Calculated properties

formula; system; functional; remark; out-of-plane electric field E_z inside the film (negative if antiparallel to P) [MV/cm]
a shorted capacitor of polar (Pca21) ZrO2 (001) between N-ended VN(111) electrodes; 8 cation planes thick, rock-salt VN strained to fit the film, abrupt single-domain model, polarization counted from cubic fluorite; LDA on r2SCAN+rVV10 geometries; "not checked against measurements; the electrode is strained by up to 5.0%; an electrode reconstructed"; 4.7
orthorhombic (Pca2_1) HfO₂(001) ferroelectric capacitor with Ti-terminated TiN(111) electrodes at zero bias; 8 cation planes thick, rock-salt TiN strained to fit the film, abrupt single-domain model, polarization counted from cubic fluorite, with 1/2 O removed and 1/2 N added for each outermost cation at its top interface, polarized toward the top interface; PBEsol on r2SCAN+rVV10 geometries; "not checked against measurements; a band edge is near the Fermi level in r2SCAN+rVV10, so carriers may spill into the film"; -3.3